DFT results

1. hexagonal Sc3RuCo2Sn3 (P-62m), (10-10) facet, thickness t = 19.2 Å: vdW-DF2 (remark: doubtful: it includes the strain energy of another functional's geometry) surface energy 1.04 J/m2
2. Cs2NaMnH6 (P-3m1), (11-20) surface, 12.4 Å film: GGA-PBEsol surface energy 0.22 J/m2
3. orthorhombic Y3Sn7 (Cmmm), (0 1 0) facet, thickness t = 13.1 Å: GGA-PBEsol surface energy 1.15 J/m2
4. cubic CaInF6 (Fm-3m), (0 0 1) facet, thickness t = 12.9 Å: HSE (remark: doubtful: it includes the strain energy of another functional's geometry) surface energy 0.26 J/m2
5. tetragonal Sr4Mg5La (P4/mmm), (1 1 0) facet, thickness t = 8.6 Å: HSE (remark: doubtful: it includes the strain energy of another functional's geometry) surface energy 0.55 J/m2
6. hexagonal FePt2 (P-62m), (10-10) facet, thickness t = 12.7 Å: r²SCAN surface energy 1.89 J/m2
7. trigonal TaTi2C3 (P-3m1), (11-20) facet, thickness t = 9.2 Å: optB88-vdW (remark: doubtful: it includes the strain energy of another functional's geometry) surface energy 3.94 J/m2
8. hexagonal NiSn (P6/mmm), (10-10) facet, thickness t = 10.6 Å: MACE-MPA-0 (machine-learned potential) surface energy 1.03 J/m2
9. tetragonal SrHfPd2 (P4/mmm), (1 1 0) facet, thickness t = 4.8 Å: TM (remark: doubtful: it includes the strain energy of another functional's geometry) surface energy 1.11 J/m2
10. SrCaRhGa (R3m), (11-20) surface, 8.5 Å film: r²SCAN surface energy 0.75 J/m2
11. Hf2ZrVN4 (R3m), (11-20) surface, 6.3 Å film: PET-MAD-S 1.6 (machine-learned potential) surface energy 2.65 J/m2
12. orthorhombic SrLaAgSTe2 (Cmcm), (0 1 0) facet, thickness t = 21.6 Å: BEEF-vdW (remark: doubtful: it includes the strain energy of another functional's geometry) surface energy 0.55 J/m2
13. hexagonal NbNi3 (P6_3/mmc), (10-10) facet, thickness t = 8.8 Å: DFT-LDA (remark: doubtful: it includes the strain energy of another functional's geometry) surface energy 2.90 J/m2
14. monoclinic ordered Ge0.5Si0.5O2 (P2_1/c), (0 0 1) facet, thickness t = 4.7 Å: r²SCAN surface energy 1.12 J/m2
15. orthorhombic Sr2PdO4 (Pbam), (0 1 0) facet, thickness t = 4.9 Å: r²SCAN surface energy 1.59 J/m2
16. tetragonal Hf2Zr2NbN5 (I4mm), (1 1 0) facet, thickness t = 6.7 Å: HSE (remark: doubtful: it includes the strain energy of another functional's geometry) surface energy 1.52 J/m2